First-principles data

formula, case, theory, remark, result
the reaction SiH3N(CH3)2* → SiH2N(CH3)2* + H* on Si-terminated C54-TiSi2(111) precovered with 8.8 CH3 per nm², 1.36 nm² cell, harmonic transition-state theory on optB88-vdW//rev-vdW-DF2, "the same calculation in rev-vdW-DF2 missed its lab check on clean surfaces' barriers; the surface itself rearranges; an adsorbed state may be short-lived; it may split as it lands; the barrier may be far too high, as the path may not begin at the reactant's lowest pose; the layer rearranges into a higher form than its reference, and a lower one may exist; may include a further rebuilding of the surface; may be too fast, as any rise to the separated fragments isn't counted", base-10 logarithm of the forward reaction rate constant in s⁻¹ at 200 °C -2.4; base-10 logarithm of the forward reaction rate constant in s⁻¹ at 300 °C -0.1; base-10 logarithm of the forward reaction rate constant in s⁻¹ at 400 °C 1.6
gaseous MnCp(C2H4)(CO)2⁻, "doublet, in loosely held pieces, anion of: dicarbonyl(cyclopentadienyl)(ethylene)manganese", PBE0-D3(BJ)//ωB97X-D3(BJ), -, electronic energy of the quartet relative to the doublet 0.01 eV
α-cristobalite SiO2(101) surface with 4.9 single silanol groups per nm², "C atom (in C6H13O3V; bonded to 3 H and C; C-C 1.49 Å; one of 2 alike) of the adsorbed product of the step O-VO(OiPr)2* + H → O-VO(OiPr)(OCMe2)* + H2 (earlier: VO(OiPr)3 binds at O-H and loses OiPr as iPrOH), coverage = 0.61/nm2", r²SCAN on r²SCAN+rVV10 geometries, the product may have lower forms, C Bader charge (ground state) -0.03 e; spread of initial-state C 1s binding-energy shifts over like sites (maximum minus minimum) 0.16 eV
an O vacancy with added S near the interface of amorphous SiO2 on amorphous InGaZnO4, 6.4 Å into the amorphous InGaZnO4 from interface 1, TASK, one site in one model; a metastable level in HSE06; the glass itself may hold the carrier; includes a wider rearrangement of the stack; an unsure charge correction; the same calculation in HSE06 missed its lab check, (+4/+3) charge transition level above the a-InGaZnO4 VBM 2.08 eV; (+3/+2) charge transition level above the a-InGaZnO4 VBM 0.19 eV